Q: What does rev-vdW-DF2 give for CH3CHCH/Ir(111) (remark: this method missed its lab check; some starts fell apart, so it may be short-lived)?
A: The reaction energy of formation from gaseous CH4 and gaseous H2 is 1.74 eV.